Calculated properties

binary-encounter-Bethe (BEB) theory on Hartree-Fock orbitals with an ωB97M-V threshold predicts that gaseous TiCl2(OtBu) (name: (tert-butoxo)dichlorotitanium) (remark: not checked against measurements) has a Maxwell-averaged electron ionisation rate coefficient ⟨σv⟩ at Te = 2 eV of 3e-16 m³/s, a Maxwell-averaged electron ionisation rate coefficient ⟨σv⟩ at Te = 3 eV of 2.9e-15 m³/s and a Maxwell-averaged electron ionisation rate coefficient ⟨σv⟩ at Te = 5 eV of 2.2e-14 m³/s.